Calculated properties

1. ordered Hf0.875Zr0.125O2 in P1, No. 1: the Bethe-Salpeter equation for an X-ray absorption spectrum (on r2SCAN's bands) (remark: at one of O's 16 sites) X-ray absorption cross section at the first maximum of the oxygen K edge from the Bethe–Salpeter equation 1.69 Mb
2. Bi2OI4 in P-1, No. 2, element: O: the Bethe-Salpeter equation for an X-ray absorption spectrum (on r2SCAN's bands) X-ray absorption cross section at the first maximum of the oxygen K edge from the Bethe–Salpeter equation 2.82 Mb